We ran optB86b-vdW on monoclinic ordered HfTe1.5Se1.5 (space group Pm) and found that its computed band gap is 0.00 eV.
When lapieite (CuNiSbS3) is calculated with HSE06, the computed band gap is 1.70 eV.
We ran HSE06 on the tetragonal CaScSe2 (100) surface (space group P4/nmm) (thickness t = 4.0 Å) and found that its computed band gap is 0.00 eV.
We ran r²SCAN on the (010) surface of La3GaO (space group C2/m) (8.7 Å film) and found that its computed band gap is 0.00 eV.
We ran HSEsol on the hexagonal Ta2Ni3Zn (10-10) surface (space group P63/mmc) (thickness t = 8.4 Å) and found that its computed band gap is 0.00 eV.
We ran r²SCAN on tetragonal TiPdAu (space group I4mm) and found that its computed band gap is 0.00 eV.
When a (001)-oriented film of Ba2CuP2O8 (t ≈ 13 Å, outermost O atoms replaced with S) is calculated with HSE06, the computed band gap is 1.35 eV.
When tetragonal PrAsO4 (space group I41/a) is calculated with TASK, the computed band gap is 0.00 eV.
We ran HSE12 on the tetragonal Mg4NbRh5 (101) surface (space group P4/mmm) (thickness t = 12.2 Å) and found that its computed band gap is 0.00 eV.
We ran HSE06 on the orthorhombic FeCo3Pd3 (010) surface (space group Imm2) (thickness t = 8.9 Å) and found that its computed band gap is 0.00 eV.
When orthorhombic YbNi2P2 (space group Fmmm) is calculated with HSE06, the computed band gap is 0.00 eV.
When the (010) surface of SrMg5In6 (space group Cmmm) (21.2 Å film) is calculated with HSE06, the computed band gap is 0.00 eV.